- Co2PtNi in C2/m, +3.6% biaxial strain parallel to (001), zero out-of-plane strain: SCAN net magnetic moment 1.27 μB/atom
- PbB2GeO6 in R-3, +3% biaxial strain parallel to (0001), zero out-of-plane strain: r2SCAN calculated smallest direct gap 4.516 eV
- CrVPt2Cd2 in R3m: PET-OMat-S (machine-learned potential) (remark: not the ground state) volume 19.1 Å³/atom
- GeSn4 in R-3m, +1.2% uniaxial strain parallel to [010]: PBEsol calculated band gap 0.00 eV
- Pt2Cu in I4/mmm, on the lattice of Co2Cu: PBEsol density of states within about 0.2 eV of the Fermi level 0.924 states/eV per atom, mean Fermi velocity 4.520 10⁵ m/s
- Ni4CuIn5 in P4/m: vdW-DF volume 16.7 Å³/atom
- InAlN2 in P3m1, +3% uniaxial strain parallel to [0001]: MACE-MPA-0 (machine-learned potential) volume 13.4 Å³/atom
- Zr3HfO8 in P-4m2: HSE06@PBE calculated smallest direct gap 6.181 eV